{"compound": "SrPd2GaSi", "space_group": "P4/nmm", "system": "(100) surface, 6.4 Å film", "method": "DFT-PBEsol", "DOS near EF (about ±0.2 eV) [states/eV per atom]": 0.551}
{"compound": "HfZrMo", "space_group": "I4mm", "system": "(100) surface, 5.0 Å film", "method": "HSEsol", "DOS near EF (about ±0.2 eV) [states/eV per atom]": 0.967}